Calculated properties

According to r2SCAN, a freestanding 1.24-nm-thick (010)-oriented thin film of orthorhombic TiSi2 (space group Fddd, No. 70) (with a the shortest axis and c the longest, 18 atomic layers, both faces Si-terminated and cut 0.72 Å above the next Ti layer, with 4.9 N atoms/nm² adsorbed in an ordered layer on the top face, 300 K, current along [10-1]) (remark: not checked against measurements; partly reconstructed from the ideal cut) has a ballistic conductance per unit width at E − EF = -0.2 eV of 5.94 G₀/nm, a ballistic conductance per unit width at E − EF = -0.1 eV of 5.67 G₀/nm, a ballistic conductance per unit width at E − EF = +0.1 eV of 5.86 G₀/nm and a ballistic conductance per unit width at E − EF = +0.2 eV of 6.21 G₀/nm.
At the PBEsol ΔSCF on r²SCAN+rVV10 geometries level, a surface O atom (bonded to Si, and to Sb of the adsorbate; 0.4 Å below the adsorbate-free surface's top heavy atom) beside the adsorbed product of the step O-H* + SbI3 → O-SbI2* + HI on (101) surface of α-cristobalite SiO2 with a single-silanol density of 4.9 nm⁻² (coverage 0.61 per nm²) (remark: its lab check passed, but had no case like this; the product may have lower forms; less sure, as electrons probably drifted into a level that the hole pulls down) shows a binding energy Eb of the oxygen 1s level with respect to the vacuum level of the surface without adsorbates (calibrated to one measured line) of 537.01 eV and an O 1s relative binding energy (substrate line set to zero) of -0.93 eV.
According to r²SCAN+rVV10, a wurtzite AlN(0001) capacitor with short-circuited Pt(111) electrodes (8 cation planes thick, fcc Pt strained to fit the film, abrupt single-domain model, with 1/3 H added for each outermost cation at its top interface, polarized away from the top interface) (remark: not checked against measurements) has an average out-of-plane polar displacement of cations relative to anions in the bulk of 0.59 angstrom.
According to PBEsol on HSE06 geometries, vanadium substituting for gallium in monoclinic InGaZnO4 (space group P2/m, No. 10) (Ga and Zn ordered in rows, charge 0, spin 1, about Cs symmetry, nucleus: Ga with 5 O at 1.87 to 2.15 Å, 3.09 Å from the atom with the most spin) has a CQ(⁶⁹Ga) of 7.16 MHz and a net spin within the atom's Voronoi cell of 0.013 electrons.
According to HSE06 ΔSCF on r²SCAN+rVV10 geometries, an Al atom (bonded to O and 2 C, and to F of the surface) of intact adsorbed AlMe2(OiPr) on F/a-Al2O3 at 7.2 F atoms nm⁻² (coverage 0.90 per nm²) (remark: its lab check passed, but had no case like this; one small patch, and a learned potential made the glass; the surface is metastable, as it has a lower form; its calibration, in a metal, may not carry over; a bond of the surface opens) has a binding energy Eb of the aluminum 2p3/2 level with respect to the vacuum level of the surface without adsorbates (calibrated to one measured line) of 79.85 eV.
According to r²SCAN+rVV10, the band of the bend of NH bonded to two Si (mixed with the antisymmetric Si-N stretch of NH bonded to two Si; the higher in wavenumber of 2 such; 2 modes per cell) at the reacting site after the step N-H* + HfCl4 → N-HfCl3* + HCl on β-Si3N4(0001) with surface densities of 6.0 nm⁻² for NH2 and 6.0 nm⁻² for NH (1.5 nm² cell) (remark: such values missed their lab check in r2SCAN+rVV10; the product may have lower forms) has an ω_harm (intensity-weighted mean) of 1164 cm^-1 and a harmonic vibrational frequency upon H-to-D isotopic substitution of 1008 cm^-1.
According to RPBE on rescaled rev-vdW-DF2 geometries, Pd-doped stepped Mo(321) (one dopant atom on the Mo site 2.3 Å below the surface) (remark: the same calculation in rev-vdW-DF2 missed its lab check on pure metals) has a ΔE_sub (Pd from Pd(s), Mo to Mo(s)) of 1.19 eV and a segregation energy ΔE_seg referenced to a like site 4.0 Å beneath the surface (negative values favour this site) of 0.35 eV.
According to r²SCAN+rVV10, the etch step (*C)2(*CH)CH + HCl(g) → (*C)2CHCl + *CH2 (HCl breaking the C-C dimer bond) on C(100)-(2×1) diamond surface bearing two H per surface dimer, one on each atom (1.01 nm² cell) has an interatomic distance between the newly bonded C and Cl atoms in the product of 1.88 angstrom and an interatomic distance between the newly bonded C and H atoms in the product of 1.07 angstrom.
According to CCSD(T) with measured sublimation enthalpies, the reaction Ni(CH2CHCH2)Cp(g) + 88/5 O3(g) → Ni(s) + 8 CO2(g) + 17/5 H2(g) + 88/5 O2(g) + 8/5 H2O(g) has a heat of reaction at 298 K (ΔH) of -65.93 eV.
At the r²SCAN+rVV10 level, the reaction Al-O + H2O → Al-OH + H-O of one molecule with one Al-O bond in amorphous-phase LaAlO3 (at one 1.76 Å bond picked for a low transition state and for a low product, with the attacked Al bonded to 4 O, and the leaving O to 2 Al and 1 La at angles of 95° and 121° to the bond, with the molecule beside it, before it reacts) (remark: a learned potential made the glass; other bonds change too) shows a net Bader charge of the aluminum atom under attack of 2.46 e, a leaving O Bader charge of -1.60 e, a q_Bader(O of the molecule) of -1.38 e and a net Bader charge on the transferring H of 0.65 e.
According to optB88-vdW//rev-vdW-DF2, the reaction SiCl2OCH3* → CH3O* + SiCl2* on Si-terminated HfSi(210) (axes b < c < a) (remark: not checked against measurements) has a reaction energy relative to isolated adsorbed species, without coadsorbate interactions of 0.14 eV.
According to PBEsol on HSE06 geometries, the aluminum–tungsten complex (AlHf–WHf) in HfZrO4 (space group Pc, No. 7) (polar orthorhombic phase, Hf and Zr in alternate (001) planes, charge -1, spin 1, about C1 symmetry, nucleus: Zr with 7 O at 2.09 to 2.29 Å, 3.38 Å from the atom with the most spin) (remark: hardly checked against measurements for such a metal; the isotropic part is numerically unsure by about 3 MHz; the isotropic part lacks core polarization) has an isotropic component of the ⁹¹Zr hyperfine tensor of -6.27 MHz.
At the r2SCAN level, a Ga atom (bonded to 6 O; 3.93 Å from the defect) at an O vacancy (charge +2; the missing O was bonded to 3 Ga; nearest metals Ga at 1.6 Å, Ga at 2.0 Å, Ga at 2.1 Å, In at 2.9 Å and Ga at 3.6 Å) in a-InGaO (In:Ga = 1:5) (remark: such values missed their lab check; a learned potential made the glass) shows a ⁷¹Ga C_Q of -24.4 MHz and an asymmetry ηQ of the quadrupole coupling tensor of 0.36.
At the r2SCAN level, Au replacing Os at the I2 fault, (0001) plane, in hexagonal Os (space group P63/mmc, No. 194) shows a gold Bader net charge at the nearest site to the fault plane of -0.38 e, a nearest-neighbour distance of Au at the site closest to the fault plane of 2.753 angstrom, a gold Bader net charge away from the fault (bulk-like site) of -0.39 e, a shortest bond length of Au in the bulk-like region away from the fault of 2.728 angstrom and a defect relaxation volume away from the fault, in the bulk-like region of 2.8 Å3.
According to PBEsol with a finer k-mesh on r²SCAN+rVV10 geometries, a short-circuited RuAl(110)/Hf0.5Zr0.5O2(001)/RuAl(110) capacitor with a ferroelectric Pca2_1 film (8 cation planes thick, ordered alloy, CsCl-type RuAl strained to fit the film, abrupt single-domain model, polarization counted from cubic fluorite, with 1/2 O removed and 1/2 F added for each outermost cation at its top interface, polarized toward the top interface) (remark: the same calculation in HSE06 missed its lab check) has an n-type Schottky barrier with polarisation pointing away from the interface of 1.44 eV, a conduction-band offset from the electrode Fermi level (P toward the interface) of 1.97 eV, a hole injection barrier at the electrode from which the polarization points away of 2.61 eV and a φBp at the interface where P points from the film into the electrode of 2.08 eV.
According to HSE06 on r²SCAN geometries, a Ga atom (neighbours O at 1.87, 1.87 and 1.93 Å; H at 1.54 Å; nearest metal In at 2.93 Å; 1.54 Å from the defect) at an O vacancy holding one H (charge 0; as H on metal; the missing O was bonded to 2 In and 1 Ga; nearest metals In at 2.0 Å, Ga at 2.2 Å, Ga at 2.9 Å, In at 3.3 Å and In at 3.6 Å) in a-InGaO (In:Ga = 3:1) (remark: not checked against measurements; a learned potential made the glass; it may ionize in a larger cell; this method's Ga and In couplings were 30 to 70% too small in two measured radicals; the isotropic part lacks core polarization; this form is never the stable one in HSE06) has an isotropic hyperfine coupling a_iso of gallium-69 of 132 MHz, a ⁶⁹Ga principal HFCC (smallest in magnitude) of 126 MHz, a principal ⁶⁹Ga hyperfine coupling constant of intermediate magnitude of 126 MHz and a principal value of A(⁶⁹Ga) with the largest magnitude of 145 MHz.